Simulation summary

Within r2SCAN+U, PbFe$_2$P$_4$O$_{14}$ [#2] is found to have an electrons per atom (filled shells, P 3p) of 1.1, a band centre from the valence band top (filled shells, P 3p) of -5.40 eV, an electrons per atom (filled shells, O 2p) of 5.1 and a band centre from the valence band top (filled shells, O 2p) of -2.99 eV.

C$_2$H$_9$FeNO$_7$P$_2$ [#2] was studied in r2SCAN+U+rVV10, where its electrons per atom (filled shells, C 2p) equals 2.9, its band centre from the valence band top (filled shells, C 2p) equals -5.92 eV, its electrons per atom (filled shells, P 3p) equals 1.2, its band centre from the valence band top (filled shells, P 3p) equals -6.80 eV, its electrons per atom (filled shells, O 2p) equals 5.0 and its band centre from the valence band top (filled shells, O 2p) equals -4.88 eV.

Within r2SCAN+rVV10, C$_{17}$H$_{11}$FN$_4$O$_3$S$_2$ [#2] is found to have an electrons per atom (filled shells, N 2p) of 3.0, a band centre from the valence band top (filled shells, N 2p) of -5.37 eV, an electrons per atom (filled shells, S 3p) of 3.9, a band centre from the valence band top (filled shells, S 3p) of -3.10 eV, an electrons per atom (filled shells, F 2p) of 5.2 and a band centre from the valence band top (filled shells, F 2p) of -5.76 eV.

La2RuGe [P21/m] was studied in DFT (r2SCAN), where its electrons per atom (filled shells, La 5d) equals 2.1, its band centre from the Fermi level (filled shells, La 5d) equals -1.92 eV, its electrons per atom (filled shells, La 4f) equals 0.2, its band centre from the Fermi level (filled shells, La 4f) equals -1.48 eV, its electrons per atom (filled shells, Ru 4d) equals 7.4 and its band centre from the Fermi level (filled shells, Ru 4d) equals -1.97 eV.

Within DFT (r2SCAN), Mo$_2$SmTlO$_8$ [#126] is found to have an electrons per atom (filled shells, Mo 4d) of 3.4, a band centre from the valence band top (filled shells, Mo 4d) of -3.87 eV, an electrons per atom (filled shells, O 2p) of 4.7 and a band centre from the valence band top (filled shells, O 2p) of -2.15 eV.

Within DFT (r2SCAN), Mn1 P3 Pt7 Y2 [I-4m2, #119] is found to have an electrons per atom (filled shells, Y 4d) of 2.1, a band centre from the Fermi level (filled shells, Y 4d) of -3.69 eV, an electrons per atom (filled shells, Mn 3d) of 5.4, a band centre from the Fermi level (filled shells, Mn 3d) of -3.19 eV, an electrons per atom (filled shells, Pt 5d) of 8.9 and a band centre from the Fermi level (filled shells, Pt 5d) of -4.05 eV.

Au$_5$MgGe [#123] was studied in DFT (r2SCAN), where its electrons per atom (filled shells, Au 5d) equals 9.7, its band centre from the Fermi level (filled shells, Au 5d) equals -4.84 eV, its electrons per atom (filled shells, Ge 4s) equals 1.7, its band centre from the Fermi level (filled shells, Ge 4s) equals -8.97 eV, its electrons per atom (filled shells, Ge 4p) equals 3.1 and its band centre from the Fermi level (filled shells, Ge 4p) equals -4.37 eV.

Within r2SCAN+rVV10, C$_6$H$_4$N$_2$O$_5$ [#19] is found to have an electrons per atom (filled shells, N 2p) of 1.8 and a band centre from the valence band top (filled shells, N 2p) of -7.70 eV.

In$_3$SbTe$_2$ (IST) [#164] was studied in r2SCAN+rVV10, where its electrons per atom (filled shells, In 5s) equals 1.4, its band centre from the Fermi level (filled shells, In 5s) equals -5.03 eV, its electrons per atom (filled shells, In 5p) equals 1.6, its electrons per atom (filled shells, Sb 5s) equals 1.5, its band centre from the Fermi level (filled shells, Sb 5s) equals -9.17 eV and its electrons per atom (filled shells, Sb 5p) equals 3.5.

Within DFT (r2SCAN), Ru$_{10}$Ta$_3$Sc$_3$B$_4$ [#38] is found to have an electrons per atom (filled shells, Sc 3d) of 1.8, a band centre from the Fermi level (filled shells, Sc 3d) of -2.03 eV, an electrons per atom (filled shells, Ta 5d) of 3.7, a band centre from the Fermi level (filled shells, Ta 5d) of -2.90 eV, an electrons per atom (filled shells, Ru 4d) of 7.3 and a band centre from the Fermi level (filled shells, Ru 4d) of -2.59 eV.

Within DFT (r2SCAN), Ag$_4$Sr$_2$SbAs$_3$ [#115] is found to have an electrons per atom (filled shells, Ag 4d) of 9.8, a band centre from the Fermi level (filled shells, Ag 4d) of -4.95 eV, an electrons per atom (filled shells, Sb 5s) of 1.8, a band centre from the Fermi level (filled shells, Sb 5s) of -9.33 eV, an electrons per atom (filled shells, Sb 5p) of 3.6 and a band centre from the Fermi level (filled shells, Sb 5p) of -3.28 eV.

Ba2Cu3O4F2 [I4/mmm] was studied in r2SCAN+U, where its electrons per atom (filled shells, Ba 5p) equals 5.9, its band centre from the valence band top (filled shells, Ba 5p) equals -12.26 eV, its electrons per atom (filled shells, Cu 3d) equals 9.2, its band centre from the valence band top (filled shells, Cu 3d) equals -4.23 eV, its electrons per atom (filled shells, O 2p) equals 5.2 and its band centre from the valence band top (filled shells, O 2p) equals -3.37 eV.

Within r2SCAN+rVV10, YKFr$_2$I$_6$ [#225] is found to have an electrons per atom (filled shells, K 3p) of 6.0, a band centre from the valence band top (filled shells, K 3p) of -12.60 eV, an electrons per atom (filled shells, Y 4d) of 1.8, an electrons per atom (filled shells, I 5p) of 5.5 and a band centre from the valence band top (filled shells, I 5p) of -1.06 eV.

Within DFT (r2SCAN), AuBa$_2$Ge$_3$ [#69] is found to have an electrons per atom (filled shells, Ge 4p) of 3.4 and a band centre from the Fermi level (filled shells, Ge 4p) of -2.73 eV.

GaRh$_3$La$_2$Si$_4$ [#115] was studied in DFT (r2SCAN), where its electrons per atom (filled shells, La 5d) equals 2.2, its band centre from the Fermi level (filled shells, La 5d) equals -2.70 eV, its electrons per atom (filled shells, La 4f) equals 0.2, its band centre from the Fermi level (filled shells, La 4f) equals -1.87 eV, its electrons per atom (filled shells, Rh 4d) equals 8.4 and its band centre from the Fermi level (filled shells, Rh 4d) equals -2.79 eV.

Within r2SCAN+U, HgZnNiF6 [P-31c] is found to have an electrons per atom (filled shells, Hg 5d) of 9.9, a band centre from the valence band top (filled shells, Hg 5d) of -3.84 eV, an electrons per atom (filled shells, Zn 3d) of 10, a band centre from the valence band top (filled shells, Zn 3d) of -3.17 eV, an electrons per atom (filled shells, Ni 3d) of 8.1 and a band centre from the valence band top (filled shells, Ni 3d) of -1.55 eV.

Bi$_2$SnSr [#123] was studied in r2SCAN+rVV10, where its electrons per atom (filled shells, Bi 6p) equals 3.5 and its band centre from the Fermi level (filled shells, Bi 6p) equals -2.53 eV.

AlFe$_2$Si [#123] was studied in DFT (r2SCAN), where its electrons per atom (filled shells, Fe 3d) equals 7.2, its band centre from the Fermi level (filled shells, Fe 3d) equals -1.59 eV, its electrons per atom (filled shells, Al 3p) equals 2.3, its band centre from the Fermi level (filled shells, Al 3p) equals -4.27 eV, its electrons per atom (filled shells, Si 3p) equals 2.8 and its band centre from the Fermi level (filled shells, Si 3p) equals -4.97 eV.

Ca2Rh3PtSn4 [P-4m2] was studied in DFT (r2SCAN), where its electrons per atom (filled shells, Sn 5p) equals 2.8 and its band centre from the Fermi level (filled shells, Sn 5p) equals -3.31 eV.

Within DFT (r2SCAN), Na4CeSc3Se8 [R-3m] is found to have an electrons per atom (filled shells, Ce 5d) of 1.9, an electrons per atom (filled shells, Ce 4f) of 1.2, a band centre from the valence band top (filled shells, Ce 4f) of -0.30 eV, an electrons per atom (filled shells, Sc 3d) of 1.6, an electrons per atom (filled shells, Se 4p) of 4.9 and a band centre from the valence band top (filled shells, Se 4p) of -3.29 eV.

Within r2SCAN+rVV10, YLaSb [#129] is found to have an electrons per atom (filled shells, La 5d) of 2.2, a band centre from the Fermi level (filled shells, La 5d) of -1.74 eV, an electrons per atom (filled shells, La 4f) of 0.1, a band centre from the Fermi level (filled shells, La 4f) of -1.58 eV, an electrons per atom (filled shells, Y 4d) of 2.1 and a band centre from the Fermi level (filled shells, Y 4d) of -1.40 eV.

Within DFT (r2SCAN), CuTaVS4 [Imma] is found to have an electrons per atom (filled shells, Cu 3d) of 9.6, a band centre from the Fermi level (filled shells, Cu 3d) of -2.54 eV, an electrons per atom (filled shells, Ta 5d) of 3.6, an electrons per atom (filled shells, V 3d) of 3.7, a band centre from the Fermi level (filled shells, V 3d) of -1.72 eV and an electrons per atom (filled shells, S 3p) of 4.7.

Within r2SCAN+rVV10, BiSnK$_2$ [#57] is found to have an electrons per atom (filled shells, K 3p) of 6.0, a band centre from the Fermi level (filled shells, K 3p) of -15.72 eV, an electrons per atom (filled shells, Sn 5s) of 1.7, a band centre from the Fermi level (filled shells, Sn 5s) of -7.12 eV, an electrons per atom (filled shells, Sn 5p) of 2.7 and a band centre from the Fermi level (filled shells, Sn 5p) of -2.63 eV.

Within DFT (r2SCAN), MnCrP$_2$ [#31] is found to have an electrons per atom (filled shells, Cr 3d) of 5.1, a band centre from the Fermi level (filled shells, Cr 3d) of -2.61 eV, an electrons per atom (filled shells, Mn 3d) of 5.6, a band centre from the Fermi level (filled shells, Mn 3d) of -3.34 eV, an electrons per atom (filled shells, P 3p) of 3.8 and a band centre from the Fermi level (filled shells, P 3p) of -4.20 eV.